First-principles data

r2SCAN run on RaO (#194) finished: rigidity modulus = 26 GPa, E-modulus = 69 GPa
PBEsol run on monoclinic La₂SiO₅ finished: rigidity modulus = 44 GPa, E-modulus = 115 GPa
r2SCAN run on La₆MgIn (#123) finished: rigidity modulus = 20 GPa, E-modulus = 50 GPa
r2SCAN run on Cs2RbGaOS2 (P21/c) finished: rigidity modulus = 8 GPa, E-modulus = 21 GPa
r2SCAN run on Ba₂LaZnTe₂ (#164) finished: rigidity modulus = 17 GPa, E-modulus = 43 GPa
r2SCAN run on CsTi₆Ge₆Te₆ (#69) finished: rigidity modulus = 21 GPa, E-modulus = 52 GPa
r2SCAN+rVV10 run on RhTa₅O₁₄ (#13) finished: rigidity modulus = 76 GPa, E-modulus = 197 GPa
r2SCAN+U run on Cu₃FeTa₃O₁₂ (#148) finished: rigidity modulus = 109 GPa, E-modulus = 283 GPa
r2SCAN run on Nb₇MoC₈ (#225) finished: rigidity modulus = 213 GPa, E-modulus = 523 GPa
r2SCAN+rVV10 run on Cs₂Ge₂Te₅ (#15) finished: rigidity modulus = 5 GPa, E-modulus = 13 GPa
r2SCAN+rVV10 run on BaCu₂SnSe₄ (#40) finished: rigidity modulus = 23 GPa, E-modulus = 58 GPa
r2SCAN run on HfIr₂ (#225) finished: rigidity modulus = 26.9 GPa, E-modulus = 77 GPa
r2SCAN run on Pt₄IrSe₄ (#14) finished: rigidity modulus = 52 GPa, E-modulus = 140 GPa
r2SCAN run on Sr₃V₂MoO₉ (#123) finished: rigidity modulus = 108 GPa, E-modulus = 271 GPa
r2SCAN+D4 run on PtTe (#166) finished: rigidity modulus = 28 GPa, E-modulus = 73 GPa
r2SCAN run on MgSe₂ (#58) finished: rigidity modulus = 28 GPa, E-modulus = 71 GPa
r2SCAN run on Sr2Ca3Si5 (Cmcm) finished: rigidity modulus = 38 GPa, E-modulus = 91 GPa
r2SCAN run on FeSi-type OsSi finished: rigidity modulus = 88 GPa, E-modulus = 234 GPa
r2SCAN+rVV10 run on NaPrS₂ (#123) finished: rigidity modulus = 40 GPa, E-modulus = 99 GPa
r2SCAN+U+rVV10 run on Ag₄Ni₃O₈ (#12) finished: rigidity modulus = 42 GPa, E-modulus = 113 GPa
r2SCAN+rVV10 run on Ta₅Sb₂As (#140) finished: rigidity modulus = 68 GPa, E-modulus = 182 GPa
r2SCAN+rVV10 run on Na₂In₃ZrTe₆ (#166) finished: rigidity modulus = 21 GPa, E-modulus = 54 GPa
r2SCAN+U run on W₂O₅ (#32) finished: rigidity modulus = 89 GPa, E-modulus = 231 GPa
r2SCAN+rVV10 run on ScSbS₃ (#62) finished: rigidity modulus = 16 GPa, E-modulus = 36 GPa